- hexagonal Mg5Zn (P-6m2, #187), (11-20) surface, d_slab = 7.8 Å: DFT (LDA) work function Φ 3.14 eV
- RuTlOCl4, Va(Tl)× in a sheet, supercell size: 28 atoms: DFT (LDA) work function Φ 6.79 eV
- SnZnTe2, Va(Sn)× in a sheet, supercell size: 36 atoms: DFT (PBEsol) (remark: doubtful) work function Φ 5.63 eV
- tetragonal CaZn2GaSi (I-4m2, #119), (100) surface, d_slab = 4.0 Å: r²SCAN+SOC work function Φ 4.28 eV